[DFT (PBEsol)] C dopant at a twin boundary on the (21-31) plane of hcp ruthenium, with 1.07 solute atoms per square nanometre (remark: the same calculation in r2SCAN missed its lab check): minimum segregation energy over all sites, relative to the most stable bulk Ru site (negative if bound) = -1.55 eV